Calculated properties

1. 4H-silicon carbide, V_C–Hᵢ pair, C(k) site, total magnetization 0 μ_B (q = +1) and 1 μ_B (q = 0): DD-r2SCAN mass-weighted lattice relaxation ΔQ between the +1 and 0 charge states 1.11 amu^½ Å, maximum atomic displacement between charge states +1 and 0 0.10 Å
2. monoclinic hafnium dioxide, S_O–Hᵢ pair, 3-fold Hf-coordinated O site, mean distance 2.08 Å, total magnetic moment 0 μB for q = +3 and 1 μB for q = +2: DD-r2SCAN (remark: it has rearranged away from the named sites; one charge is never the lowest (negative U)) mass-weighted lattice relaxation ΔQ between the +3 and +2 charge states 3.93 amu^½ Å, maximum atomic displacement between charge states +3 and +2 0.46 Å
3. theta-aluminium oxide [C2/m, #12], point defect V_Al, 4-fold O-coordinated Al site, mean distance 1.77 Å, total magnetic moment 3 μB for q = 0 and 2 μB for q = -1: DD-r2SCAN (remark: the spin is unsure) mass-weighted lattice relaxation ΔQ between the 0 and -1 charge states 1.78 amu^½ Å, maximum atomic displacement between charge states 0 and -1 0.20 Å
4. silicon, Sn_Si–Zn_Si pair, spin magnetic moments of 1 and 0 μB in charge states -1 and -2, respectively: r2SCAN mass-weighted lattice relaxation ΔQ between the -1 and -2 charge states 1.34 amu^½ Å, maximum atomic displacement between charge states -1 and -2 0.06 Å
5. m-zirconium oxide, point defect C_O, 4-fold Zr-coordinated O site, mean distance 2.21 Å, total magnetic moment 1 μB for q = -1 and 0 μB for q = -2: HISS (remark: one charge is never the lowest (negative U)) mass-weighted lattice relaxation ΔQ between the -1 and -2 charge states 1.92 amu^½ Å, maximum atomic displacement between charge states -1 and -2 0.11 Å
6. monoclinic gallia, point defect Co_Ga, 6-fold O-coordinated Ga site, mean distance 2.00 Å, total magnetic moment 1 μB for q = +1 and 0 μB for q = 0: HISS (remark: the spin is unsure) mass-weighted lattice relaxation ΔQ between the +1 and 0 charge states 1.13 amu^½ Å, maximum atomic displacement between charge states +1 and 0 0.06 Å
7. gallium(III) nitride, P_N–V_N pair, spin magnetic moments of 1 and 0 μB in charge states +2 and +1, respectively: DD-r2SCAN (remark: one charge is never the lowest (negative U)) mass-weighted lattice relaxation ΔQ between the +2 and +1 charge states 3.34 amu^½ Å, maximum atomic displacement between charge states +2 and +1 0.24 Å
8. α-quartz SiO2 [P3221], As on Si's site next to C on O's site, net spin 1 μB at charge 0 and 0 μB at charge -1: r2SCAN (remark: it has rearranged away from the named sites) mass-weighted lattice relaxation ΔQ between the 0 and -1 charge states 2.41 amu^½ Å, maximum atomic displacement between charge states 0 and -1 0.17 Å
9. zinc-blende GaAs [F-43m], O on As's site next to a vacancy of Ga, net spin 1 μB at charge -1 and 0 μB at charge -2: DD-r2SCAN mass-weighted lattice relaxation ΔQ between the -1 and -2 charge states 3.13 amu^½ Å, maximum atomic displacement between charge states -1 and -2 0.21 Å
10. aluminum nitride, point defect Au_Al, spin magnetic moments of 1 and 0 μB in charge states -1 and -2, respectively: DD-r2SCAN mass-weighted lattice relaxation ΔQ between the -1 and -2 charge states 3.08 amu^½ Å, maximum atomic displacement between charge states -1 and -2 0.25 Å
11. β-silicon nitride, C_Si–Ti_Si pair, spin-polarized, total moment 0 μB at charge state -2 and 1 μB at charge state -3, not the lowest-energy structure but a metastable one at charge state -3: HISS (remark: the spin is unsure) mass-weighted lattice relaxation ΔQ between the -2 and -3 charge states 1.31 amu^½ Å, maximum atomic displacement between charge states -2 and -3 0.17 Å
12. c-boron arsenide, point defect Sb_B, spin magnetic moments of 1 and 0 μB in charge states +1 and 0, respectively: HSE06 mass-weighted lattice relaxation ΔQ between the +1 and 0 charge states 5.17 amu^½ Å, maximum atomic displacement between charge states +1 and 0 0.45 Å